[r2SCAN-D4/SMD//B3LYP-D4] reaction of the silicon oxynitride model cluster Si(NHSiH₃)(OSiH₃)(OH)-OSiH₃ with HF in water to break the Si–O bond, plus 3 explicit H2O, etchant conc. 1 M, proceeding associatively (remark: this method missed its lab check; in ωB97M-V/SMD it lies below a neighboring minimum, so is no barrier from that side): Gibbs energy of the second transition state relative to the separated reactants (H transfer, 25 °C) = 32.6 kJ/mol, Gibbs energy of the third transition state relative to the separated reactants (Si-O breaks, 25 °C) = 40.7 kJ/mol
[HSE06 hybrid DFT] NaTl [Cmcm], r2SCAN structure, axes c < b < a: product ρλ of resistivity and mean free path (constant mean free path, along a) = 30.5 ×10⁻¹⁶ Ω m², product ρλ of resistivity and mean free path (constant mean free path, along b) = 12.8 ×10⁻¹⁶ Ω m², product ρλ of resistivity and mean free path (constant mean free path, along c) = 14.1 ×10⁻¹⁶ Ω m², product ρλ of resistivity and mean free path (constant mean free path, from the conductivity's mean over directions) = 16.5 ×10⁻¹⁶ Ω m²